Simulation summary

Within r²SCAN, GeMg2PSb3Si [P1, triclinic] is found to have a directionally averaged hole effective mass (harmonic mean) of 0.215 mₑ, a maximum zone-centre vibrational frequency of the computational cell of 425.9 1/cm and a Mg2Si2PSb3–Mg2Ge2PSb3 mixing energy (C2 endmembers as reference) of -0.766 meV per atom.

Within r²SCAN+D4, Cs2Rb3H5 [C2/m] (remark: doubtful) is found to have a directionally averaged hole effective mass (harmonic mean) of 1.196 mₑ.